{"formula": "orthorhombic ordered GaSb0.25As0.75", "sg": "Cmc2_1", "xc": "r2SCAN meta-GGA", "energy relative to the ordered P63mc structure [meV/atom]": 3.079}
{"formula": "monoclinic Rh3RuZr2Hf2", "sg": "Cm", "xc": "r2SCAN meta-GGA", "mean atomic volume [Å^3/atom]": 17.7}
{"formula": "cubic ordered FeAl1.5Ga0.5", "sg": "Fd-3m", "case": "at the lattice parameters of Fe2Al3Si", "xc": "DFT-LDA", "electronic density of states near the Fermi level (within about 0.4 eV) [states/eV per atom]": 0.643}
{"formula": "hexagonal Sc3P2Bi", "sg": "P6_3/mmc", "case": "-1.5% strain applied along the [0001] axis", "xc": "DFT (PBEsol)", "E_strained − E_unstrained [meV/atom]": 1.434, "uniaxial stress σ (positive in tension) [GPa]": -1.531}
{"formula": "BiAsTe3", "sg": "P21/m", "xc": "DFT (PBEsol)", "reciprocal of the direction-averaged inverse hole effective mass [m0]": 0.476}
{"formula": "Mn3FeGe2F12", "sg": "C2", "xc": "PBE0", "largest atomic spin magnetic moment [μB]": 4.377}
{"formula": "orthorhombic ordered Cd0.75Hg0.25S", "sg": "Amm2", "case": "+1.5% biaxial (010) strain at constant perpendicular cell length", "xc": "HSE06 hybrid DFT", "computed electronic band gap [eV]": 1.67}
{"formula": "monoclinic GaLiSTe", "sg": "Cc", "xc": "PET-MAD-S 1.6 (machine-learned potential)", "Voigt–Reuss–Hill shear modulus [GPa]": 18.87, "Young's modulus (Voigt–Reuss–Hill average) [GPa]": 48.28, "Poisson's ratio (Voigt–Reuss–Hill average)": 0.280, "polycrystalline longitudinal sound velocity [km s⁻¹]": 3.933, "vt (polycrystal) [km s⁻¹]": 2.175, "Debye temperature (elastic) [K]": 248.1}